First-principles data

Task: estimate the HSE06 result for Bi on Si's site next to a vacancy of Si in diamond cubic Si in Fd-3m (charge 0, spin 1/2, about Cs symmetry, nucleus: Si with 4 Si at 2.36 Å, 3.83 Å from the atom with the most spin, mean of 2 alike) (remark: the ground state is unsure; may be spin-contaminated; the isotropic part lacks core polarization).
Answer: ²⁹Si A-tensor principal component of least magnitude -19.3 MHz, ²⁹Si principal hyperfine coupling constant (intermediate in magnitude) -19.8 MHz and ²⁹Si HF tensor principal value A$_{ii}$ (largest in magnitude) -32.8 MHz

Q: What does HSE06 give for a $\mathrm{B_{Si}}$-$\mathrm{Zr_{Si}}$ pair in low quartz (SiO$_{2}$) (most stable configuration of each charge state) (remark: the supercell may bias an open shell's anisotropy; it may have changed its form; not checked against measurements)?
A: The Fermi level above E$_{V}$ at which the stable charge state changes between 0 and -1, with +2% biaxial strain in the (001) plane is 1.985 eV.

Task: estimate the PBEsol result for the band of the Si-Cl stretch of Cl bonded to Hf and Si (mixed with the symmetric Si-Cl stretch of Cl bonded to Si; skeletal bend at Si bonded to three Cl and O; one mode per cell) at the reacting site after the step SiCl4 → SiCl3* + Cl* on HfO$_{2}$($\bar{1}$11) (monoclinic, clean surface) (slab model with a cell area of 1.3 nm²) (remark: such values missed their lab check in r2SCAN+rVV10; the product may have lower forms).
Answer: harmonic vibrational wavenumber ν̃ 474 cm^-1

Task: estimate the PBEsol result for randomly distributed Ge_Rh substitutional defects in cubic Rh in Fm$\bar{3}$m (12.0 defects per 100 lattice sites).
Answer: minimum Ge–Ge nearest-neighbor distance 2.75 angstrom, shortest Ge–Rh distance 2.49 angstrom and minimum Rh–Rh nearest-neighbor distance 2.58 angstrom

Q: What does r²SCAN+rVV10 give for (0001)-oriented wurtzite Al$_{0.75}$Y$_{0.25}$N between short-circuited zirconium-terminated ZrN(111) electrodes (8 cation layers thick, ordered alloy with zigzag minority-cation chains, rocksalt ZrN strained to match the film, abrupt interfaces, single domain, layers numbered from the interface the polarization points away from) (remark: not checked against measurements)?
A: The out-of-plane component of the cation–anion relative polar displacement for cation layer 1 is 0.73 angstrom, the out-of-plane component of the cation–anion relative polar displacement for cation layer 2 is 0.62 angstrom, the out-of-plane component of the cation–anion relative polar displacement for cation layer 3 is 0.60 angstrom, the out-of-plane component of the cation–anion relative polar displacement for cation layer 4 is 0.60 angstrom, the out-of-plane component of the cation–anion relative polar displacement for cation layer 5 is 0.60 angstrom and the out-of-plane component of the cation–anion relative polar displacement for cation layer 6 is 0.61 angstrom.

Task: estimate the transition-state theory on RPBE//r²SCAN+rVV10 result for the ligand transfer F* + AlCl(CH3)2 → CH3* + AlFCl(CH3), which hands CH3 to a top Zr atom (originally bonded to 5 F and 3 O; already with 2 CH3 in place of as many F) on m-ZrO$_{2}$($\bar{1}$11) fluorinated to 18.0 F per nm² (in-plane supercell area: 1.33 nm2) (remark: r2SCAN+rVV10 missed its lab check on barriers; a higher saddle may lie on the way; a surface atom is also pulled from its site; the barrier may be largely the molecule's release from another site; the starting surface has a lower form; the surface is metastable, as it has a lower form).
Answer: lg(r/s⁻¹) per free surface site at 150 °C, starting from the gas at a pressure of 1 Torr -10.2, lg(r/s⁻¹) per free surface site at 250 °C, starting from the gas at a pressure of 1 Torr -8.4 and lg(r/s⁻¹) per free surface site at 350 °C, starting from the gas at a pressure of 1 Torr -7.1

Task: estimate the r²SCAN+rVV10 result for the etch step *Ru + *Br → RuBr(g) (the Ru is an adatom, and takes Br from the terrace) on (110) surface of RuAl with 1.0 terrace Br per nm² (in-plane supercell area: 1.00 nm2) (remark: not checked against measurements; r2SCAN+rVV10's magnetism here may be an artefact).
Answer: activation energy E$_{a}$ 0.18 eV

Q: What does r²SCAN+rVV10 give for the reaction CCTBA → CO* + C11H10Co2O5* (dissociative adsorption) on bare W(110) surface (1.13 nm² simulation cell) (remark: the saddle may be that of another motion)?
A: The difference in zero-point energy between the transition state and the adsorbed state is -0.07 eV and the zero-point energy correction to the transition-state energy relative to the separated reactants is -0.13 eV.

Q: What does r²SCAN + Landauer transport give for Mn substituting for Cu at the Σ5 (310)[001] symmetric tilt grain boundary in θ-CuAl2 (areal solute density 2.2 atoms/nm²) (remark: this method missed its lab check on pure metals' clean boundaries; may include another fault beside the boundary; the solute hardly binds there; the solute's site lies off the boundary plane; the functionals differ widely on the added resistance; what a magnetic solute adds depends strongly on the functional; the functionals differ on the solute's moment; may not be converged)?
A: The spin-up RA product is 1.15 fΩ m² and the spin-down areal resistance is 1.68 fΩ m².

Task: estimate the PBEsol on rescaled r²SCAN geometries result for the W-W pair (W on Cu's site) in Cu in Fm-3m (108-site supercell, 3.64 Å apart, on lattice sites 3.57 Å apart, sharing 4 host neighbours) (remark: the same calculation in r2SCAN missed its lab check on indium's pairs in Cu and Ag; the interaction reaches far, so further shells and periodic images may matter).
Answer: binding energy (positive for attraction) 0.113 eV

Task: estimate the HSE06 ΔSCF result for a Si atom (bonded to 1 H at 1.50 Å, 2 O at 1.64 Å and 1 Si at 2.28 Å; bonded to the added H; 0.5 Å into the amorphous SiO2 from the interface) at interstitial H (charge 0; spin moment 1 μB; 0.1 Å into the Si from the interface) in a stack of Si(001)–SiO$_{2}$ interface model 2 (remark: atoms' shifts narrowly missed their lab check; one small model of the interface; the mean of any spin-split line; the frozen core made Si's shifts 12% too large in test molecules).
Answer: Si 2p binding energy shift with respect to the same atom without the defect -0.09 eV

Task: estimate the r²SCAN ΔSCF on r²SCAN+rVV10 geometries result for a C atom (in C2H6N; bonded to 3 H and N; C-N 1.46 Å) of reacted SiH(NMe2)3 (split into C4H12N2Si (on Ga and O), H (on Ga) and C2H6N (on Ga)) on clean β-Ga$_{2}$O$_{3}$(010) surface (areal coverage of 0.73 per square nanometer) (remark: its lab check passed, but had no case like this; the surface is metastable, as it has a lower form; other products may be lower).
Answer: C 1s core ionization energy (relative to the vacuum level of the surface with no adsorbate, calibrated using one experimental peak) 290.52 eV

Q: What does rev-vdW-DF2 give for the band of the Hf-Cl stretch of Cl bonded to Hf (mixed with the motion of the slab's own bonds; 2 modes per cell) at the reacting site after the step HfCl4 → HfCl3* + Cl* on clean α-Al$_{2}$O$_{3}$(0001) surface (slab model with a cell area of 1.4 nm²) (remark: not checked against measurements; other bonds also changed, which the equation doesn't show; the product may have lower forms; less sure, as it couples to atoms that were held)?
A: The integrated IR absorption intensity per cell, polarised along the surface normal is 13 km/mol.

Task: estimate the RPBE on rescaled rev-vdW-DF2 geometries result for Ir_Ta in TaSi$_{2}$(10$\bar{1}$2) (Si-terminated, site depth 1.2 Å) (remark: the same calculation in rev-vdW-DF2 missed its lab check on pure metals).
Answer: ΔE$_{sub}$ (Ir from Ir(s), Ta to Ta(s)) 0.01 eV and solute segregation energy (zero at the corresponding site 4.2 Å deep, negative where this site is more stable) -1.03 eV

Task: estimate the ωB97X-D3(BJ) result for the gas-phase oxidative addition Pt(CH3)2(cod) + H2S → PtH(CH3)2(cod)(SH) (cod: 1,5-cyclooctadiene).
Answer: Hirshfeld atomic charge on platinum in reactant 1 0.36 e, R_S–H (reacting bond in reactant 2) 1.34 angstrom, Mayer bond order of the second reactant's reacting sulfur–hydrogen bond 0.99 and Hirshfeld charge of the sulfur atom in the second reactant -0.13 e

Task: estimate the RPBE on rescaled r²SCAN geometries result for an isolated [100] wire in vacuum, 1.21 nm in diameter, of tetragonal NbP in I4$_{1}$md (24 atoms/cell, cell formula Nb$_{12}$P$_{12}$) (remark: functionals differ widely on its moments; another spin state competes).
Answer: lowest signed atom-resolved magnetic moment (positive along the largest moment) -0.33 μB and net total of the atom-resolved magnetic moments (24-atom cell) 0.85 μB

Task: estimate the PBEsol result for a Mn monomer on Hf(0001).
Answer: energy in the hcp hollow less that in the fcc hollow 0.008 eV

Task: estimate the HSE06 result for Li on Al's site in GaAl7N8 in Cm (an ordered alloy, on the 2a site with 4 N neighbours at a mean 1.90 Å) (remark: a lower state may be missing; the host's gap may be too narrow).
Answer: (1-/2-) charge transition level above the VBM 1.74 eV and (1-/2-) charge transition level below the CBM 3.49 eV

Task: estimate the RPBE//rev-vdW-DF2 result for the reaction Al(CH3)* → Al* + CH3* on Al-terminated Al3Ti(110) precovered with 5.7 Al(CH3) per nm² (periodic surface cell of 1.4 square nanometres) (remark: the layer has a lower arrangement that the search missed; the barrier may be too high, as the path starts above the reactants' lowest state; the saddle has no imaginary mode on a rigid slab; the search may have missed a lower arrangement of the layer).
Answer: barrier height from the adsorbed reactant to the transition state 0.66 eV and change in apparent activation energy relative to the clean surface, both measured from the gas phase 0.04 eV

Task: estimate the rev-vdW-DF2 result for Ru(acac)3* → Ru(CH$_{3}$C(O)CHC(CH$_{2}$)O)(acac)2* + H* on CH$_{3}$-modified Ru(0001) (CH$_{3}$ coverage 5.0 nm⁻²) (1.59 nm² cell, acac: acetylacetonate).
Answer: C–H distance in the transition state, breaking bond 1.50 angstrom, magnitude of the TS imaginary frequency with the slab atoms held fixed 927 cm^-1, net charge on the adsorbate at the saddle point (Bader partitioning) -1.20 e and E$_{ZPE}$(TS) − E$_{ZPE}$(IS) -0.14 eV

Task: estimate the ωB97M-V/SMD//B3LYP-D4 result for the wet-etch step in which aqueous OH⁻ breaks the Ga-As bond of the GaAs cluster model Ga(OH)$_{2}$(H$_{2}$O)-AsH$_{2}$ (no further explicit waters, etchant at 1 mol/L, hydrolysis) (remark: this method missed its lab check; the change with temperature is unreliable; the metal has fewer neighbors than in many solids, so may react far more easily than its film; the metal may hold too few waters; with so few waters the barrier may be far off; ωB97M-V's barriers on metals are below measured ones).
Answer: log10 of the per-bond transition state theory rate in s⁻¹ at 80 °C in 1 M etchant -1.4

Q: What does r2SCAN give for hexagonal BN in P6$_{3}$mc (wurtzite, uniaxial tension along [2$\bar{1}$$\bar{1}$0], all other stress components relaxed)?
A: The transverse strain along [0001] at 15% tensile strain is -0.7 %.

Task: estimate the RPBE on r²SCAN+rVV10 geometries result for a wurtzite AlN(0001) film sandwiched between two Pt(111) electrodes under short-circuit boundary conditions (8 cation planes thick, fcc Pt strained to fit the film, abrupt single-domain model, with 1 N removed and 1 O added for each outermost cation at its top interface, polarized away from the top interface) (remark: not checked against measurements; an electrode reconstructed; an electrode reconstructed in the reference capacitor; includes any change in the interface's reconstruction).
Answer: ΔE relative to the stoichiometric interface, N$_{2}$ and O$_{2}$ references at 0 K, uncorrected -3.21 eV per N replaced

Q: What does r²SCAN with semicore states give for a Zn atom (bonded to 4 O at 1.92 to 2.08 Å) (the higher in coupling of 2 such) in amorphous In-Zn oxide (In:Zn = 1:2) (defect-free, quenched sample 3) (remark: such values missed their lab check; a learned potential made the glass)?
A: The ⁶⁷Zn C_Q is 45.0 MHz.